Simulation summary

transition-state theory on ωB97M-V//r2SCAN+rVV10 with a CCSD(T) cluster correction run on H-terminated Si0.5Ge0.5(100)-(2×1) with one H per dimer atom, reaction Si-H* + AlCl3 → Si-AlCl2* + HCl (ligand exchange on a hydrogen-ended surface), 1.22 nm² cell (remark: not checked against measurements; one random arrangement of the alloy; the products lie above the transition state) finished: log10(rate/s⁻¹) per free site from the gas at 1 Torr, 100 °C = -10.3, log10(rate/s⁻¹) per free site from the gas at 1 Torr, 200 °C = -7.7, log10(rate/s⁻¹) per free site from the gas at 1 Torr, 300 °C = -6.0, log10(rate/s⁻¹) per free site from the gas at 1 Torr, 400 °C = -4.7, log10 of the rate constant in s⁻¹ from the adsorbed state at 100 °C = -9.1, log10 of the rate constant in s⁻¹ from the adsorbed state at 200 °C = -4.4
transition-state theory on RPBE//r2SCAN+rVV10 run on hydroxylated monoclinic HfO2(-111), with 2.3 terminal OH and 2.3 bridging OH per nm², reaction O-H* + ZnMe2 → O-ZnMe* + CH4 (first ligand exchange), 1.31 nm² cell (remark: r2SCAN+rVV10 missed its lab check on barriers; the reference surface relaxed to a lower form) finished: log10(r/s⁻¹) per free site from the gas at 1 Torr and 100 °C = -13.9, log10(r/s⁻¹) per free site from the gas at 1 Torr and 200 °C = -10.8, log10(r/s⁻¹) per free site from the gas at 1 Torr and 300 °C = -8.7, log10(r/s⁻¹) per free site from the gas at 1 Torr and 400 °C = -7.3
transition-state theory on RPBE//r2SCAN+rVV10 run on α-cristobalite SiO2(101) with 4.9 single silanols per nm², etch step (*CH2)(*O)2SiF + H(g) → (*CH2)(*O)SiHF + *O• (H• breaking the Si-O back bond, from the Si side; CH2 in place of one of the site's O neighbours), 1.63 nm² cell (remark: r2SCAN+rVV10 missed its lab check on barriers; a lower path may exist; semilocal DFT tends to lower or remove radicals' barriers; the saddle may be that of another motion) finished: log10(r/s⁻¹) for barrier crossing per vacant site from the gas at 1 Torr and 25 °C = -28.1, log10(r/s⁻¹) for barrier crossing per vacant site from the gas at 1 Torr and 250 °C = -13.9, log10(r/s⁻¹) for barrier crossing per vacant site from the gas at 1 Torr and 600 °C = -6.4
transition-state theory on ωB97M-V//r2SCAN+rVV10 run on β-ZrF4(100) with one added ZrF4 unit, ligand transfer F* + SiCl3(CH3) → Cl* + SiFCl2(CH3), which hands Cl to the added Zr atom (originally bonded to 6 F), 1.54 nm² cell (remark: r2SCAN+rVV10 missed its lab check on barriers) finished: log10(rate/s⁻¹) per free site, from the gas at 1 Torr and 150 °C = -2.2, log10(rate/s⁻¹) per free site, from the gas at 1 Torr and 250 °C = -1.9, log10(rate/s⁻¹) per free site, from the gas at 1 Torr and 350 °C = -1.6, log10 of the rate constant (s⁻¹) from the adsorbed state at 150 °C = 4.4, log10 of the rate constant (s⁻¹) from the adsorbed state at 250 °C = 5.8, log10 of the rate constant (s⁻¹) from the adsorbed state at 350 °C = 6.8
transition-state theory on ωB97M-V//r2SCAN+rVV10 run on Cl/Ge(001)-(2×1), reaction SiH2Cl2(g) + Cl* → H* + SiHCl3(g) (exchange with a surface group; the two bonds swap partners) at a surface Ge atom, 2.56 nm² cell (remark: not checked against measurements) finished: log10(rate/s⁻¹) per free site from the gas at 1 Torr, 300 °C = -9.2, log10(rate/s⁻¹) per free site from the gas at 1 Torr, 400 °C = -7.6, log10(rate/s⁻¹) per free site from the gas at 1 Torr, 500 °C = -6.4, log10 of the rate constant in s⁻¹ from the adsorbed state at 300 °C = -0.1, log10 of the rate constant in s⁻¹ from the adsorbed state at 400 °C = 1.7, log10 of the rate constant in s⁻¹ from the adsorbed state at 500 °C = 3.0
transition-state theory on r2SCAN+rVV10 run on Si(111) whose top-layer Si atoms each carry one H, etch step Cl2(g) → Cl (on a further Si) + Cl (on its neighbour Si), with the surface's Si-Si and Si-Si parted, and Si-H formed (the first reaction of Cl2 near the Si-Si back bond of (*Si)3SiH), 1.15 nm² cell (remark: this method missed its lab check on barriers; another bond may react more easily) finished: log10(rate/s⁻¹) per free site, from the gas at 1 Torr and 25 °C = -4.0, log10(rate/s⁻¹) per free site, from the gas at 1 Torr and 250 °C = -1.2, log10(rate/s⁻¹) per free site, from the gas at 1 Torr and 600 °C = 0.3, log10 of the rate constant (s⁻¹) from the adsorbed state at 25 °C = 2.6, log10 of the rate constant (s⁻¹) from the adsorbed state at 250 °C = 6.7
transition-state theory on HSE06-D3(BJ)//r2SCAN+rVV10 run on bare GaAs(110) slab, etch step NF3(g) → F (on 1 Ga) + NF2 (on 1 As) (NF3 breaking its N-F bond), 1.35 nm² cell (remark: not checked against measurements) finished: log10(r/s⁻¹) for barrier crossing per vacant site from the gas at 1 Torr and 25 °C = -1.3, log10(r/s⁻¹) for barrier crossing per vacant site from the gas at 1 Torr and 250 °C = 0.3, log10(r/s⁻¹) for barrier crossing per vacant site from the gas at 1 Torr and 600 °C = 1.3, log10 of the rate constant in s⁻¹ for reaction from the adsorbed state at 25 °C = 6.8, log10 of the rate constant in s⁻¹ for reaction from the adsorbed state at 250 °C = 9.3
transition-state theory on HSE06-D3(BJ)//r2SCAN+rVV10 run on otherwise H-covered Ge0.875Sn0.125(001)-2×1, strained to the lattice of Ge (−1.9%), reaction SiH2Cl2(g) → SiH2Cl* + Cl* (dissociative adsorption) at the two atoms of one dimer (bare Ge and bare Ge), 2.56 nm² cell (remark: r2SCAN+rVV10 missed its lab check on barriers; one random arrangement of the alloy) finished: log10(rate/s⁻¹) per free site from the gas at 1 Torr, 300 °C = 1.3, log10(rate/s⁻¹) per free site from the gas at 1 Torr, 400 °C = 1.3, log10(rate/s⁻¹) per free site from the gas at 1 Torr, 500 °C = 1.3, log10 of the rate constant in s⁻¹ from the adsorbed state at 300 °C = 7.2, log10 of the rate constant in s⁻¹ from the adsorbed state at 400 °C = 7.9, log10 of the rate constant in s⁻¹ from the adsorbed state at 500 °C = 8.3
transition-state theory on HSE06-D3(BJ)//r2SCAN+rVV10 run on non-crystalline AlF3, ligand transfer F* + BCl3 → Cl* + BFCl2, which hands Cl to a top Al atom (originally bonded to 5 F), 1.39 nm² cell (remark: r2SCAN+rVV10 missed its lab check on barriers; one site of one small amorphous model; the barrier may be largely the molecule's release from another site) finished: log10(rate/s⁻¹) per free site, from the gas at 1 Torr and 150 °C = 1.5, log10(rate/s⁻¹) per free site, from the gas at 1 Torr and 250 °C = 1.4, log10(rate/s⁻¹) per free site, from the gas at 1 Torr and 350 °C = 1.4, log10 of the rate constant (s⁻¹) from the adsorbed state at 150 °C = 5.2, log10 of the rate constant (s⁻¹) from the adsorbed state at 250 °C = 6.5, log10 of the rate constant (s⁻¹) from the adsorbed state at 350 °C = 7.4
transition-state theory on HSE06-D3(BJ)//r2SCAN+rVV10 run on fluorine-terminated m-ZrO2(-111) with a F surface density of 18.0 nm⁻², ligand transfer F* + AlCl(CH3)2 → CH3* + AlFCl(CH3), which hands CH3 to a top Zr atom (originally bonded to 5 F and 3 O; already with 2 CH3 in place of as many F), 1.33 nm² cell (remark: r2SCAN+rVV10 missed its lab check on barriers; a higher saddle may lie on the way; a surface atom is also pulled from its site; the barrier may be largely the molecule's release from another site; the products lie above the transition state; the starting surface has a lower form; the surface is metastable, as it has a lower form) finished: log10(rate/s⁻¹) per free site, from the gas at 1 Torr and 350 °C = -2.0, log10 of the rate constant (s⁻¹) from the adsorbed state at 150 °C = -6.4, log10 of the rate constant (s⁻¹) from the adsorbed state at 250 °C = -2.8, log10 of the rate constant (s⁻¹) from the adsorbed state at 350 °C = -0.4
transition-state theory on rev-vdW-DF2//r2SCAN+rVV10 run on GaN(000-1) surface with hydrogen adatoms, reaction SiH2(g) + H* → SiH3* (insertion in a surface bond) at a surface N atom, H on three top atoms in four, 1.05 nm² cell (remark: not checked against measurements; a structure isn't fully relaxed) finished: log10(rate/s⁻¹) per free site from the gas at 1 Torr, 900 °C = 2.1, log10(rate/s⁻¹) per free site from the gas at 1 Torr, 1100 °C = 2.3
transition-state theory on HSE06-D3(BJ)//r2SCAN+rVV10 run on bare zinc-blende ZnS(110), etch step NF3(g) → F (on 1 Zn) + NF2 (on 1 S) (NF3 breaking its N-F bond), 1.22 nm² cell (remark: not checked against measurements) finished: log10(rate/s⁻¹) per free site, from the gas at 1 Torr and 25 °C = -8.7, log10(rate/s⁻¹) per free site, from the gas at 1 Torr and 250 °C = -4.2, log10(rate/s⁻¹) per free site, from the gas at 1 Torr and 600 °C = -1.6, log10 of the rate constant (s⁻¹) from the adsorbed state at 25 °C = -1.0, log10 of the rate constant (s⁻¹) from the adsorbed state at 250 °C = 4.5